According to GGA-PBEsol, orthorhombic Mn₂Fe₄Al₃Sn₃ (Imm2) has a cell volume per atom of 16.1 A^3/atom.
According to GGA-PBEsol, Sc3As2Se (Immm) has a cell volume per atom of 19.8 A^3/atom.